Computed values

## (102)-oriented In3AlN4 surface (space group I-42m)
r²SCAN+rVV10 results
valence band maximum below the vacuum level: 5.43 eV

## (100)-oriented BiBO3 surface (space group P213)
DFT-r2SCAN results
valence band maximum below the vacuum level: 6.23 eV

## (100)-oriented SrRh2O4 surface (space group Pnma)
DFT-r2SCAN results
valence band maximum below the vacuum level: 1.51 eV

## tetragonal CsN3 (space group I4/mcm), (112) surface
DFT-r2SCAN results
valence band maximum below the vacuum level: 4.64 eV

## (0001)-oriented Ge3B7As3N7 surface (space group P-3)
DFT-r2SCAN results
valence band maximum below the vacuum level: 5.46 eV

## (001)-oriented TaTe2Cl6 surface (space group P-1)
r²SCAN+rVV10 results
valence band maximum below the vacuum level: 7.35 eV

## (120)-oriented CuTaO3 surface (space group Pnma)
DFT-r2SCAN results
valence band maximum below the vacuum level: 5.42 eV

## (0001)-oriented LiHf2N3 surface (space group P-3m1)
DFT-PBEsol results
valence band maximum below the vacuum level: 3.35 eV

## (100)-oriented PdSeS surface (space group P21)
r²SCAN+rVV10 results
valence band maximum below the vacuum level: 5.36 eV

## (001)-oriented tetragonal BiOI surface (space group P4/nmm)
r²SCAN+rVV10 results
valence band maximum below the vacuum level: 6.60 eV

## (011)-oriented BaB2O4 surface (space group P21/c)
r²SCAN+rVV10 results
valence band maximum below the vacuum level: 6.28 eV

## ZnBe2O3 (space group Cmc21), (010) surface
DFT-r2SCAN results
valence band maximum below the vacuum level: 6.75 eV

## (100)-oriented ScAlO3 surface (space group C2/m)
DFT-r2SCAN results
valence band maximum below the vacuum level: 6.69 eV

## (100)-oriented Mg3Al2N4 surface (space group C2/c)
DFT-r2SCAN results
valence band maximum below the vacuum level: 3.59 eV

## Na3Sr2TaO6 (space group C2/m), (131) surface
DFT-r2SCAN results
valence band maximum below the vacuum level: 3.95 eV

## (110)-oriented CuSi2N3 surface (space group Cmc21)
r²SCAN+rVV10 results
valence band maximum below the vacuum level: 4.54 eV